DFT results

Compound & Symmetry & Case & Theory & Energy of formation [eV] \\
\hline
orthorhombic Ca3InP3 & Pnma, #62 & neutral phosphorus-site vacancy (V(P)), P-rich growth conditions, 4c site at fractional coordinates (0.05, 0.25, 0.37) & r2SCAN & 2.40 \\